crystal; symmetry; method; net magnetic moment [μB/atom]
HfTaMn2; I41/amd, #141; DFT-PBEsol; 0.10